Simulation summary

Task: estimate the RPA@r2SCAN result for InSc$_2$Te$_2$S$_2$ (C2/m) (remark: doubtful: it includes the strain energy of another functional's geometry).
Answer: ΔH$_{mix}$ relative to Sc$_3$Te$_2$S$_2$ (C2/m) and In$_3$Te$_2$S$_2$ (C2/m) 20.46 meV per atom